SiH3(NiPr2) on chlorinated monoclinic HfO2(-111) with 2.3 terminal and 6.9 bridging Cl per nm², coverage 0.76 per nm², intact by r2SCAN+rVV10 → closest nonbonded contact between adsorbate H and surface Cl 2.79 Å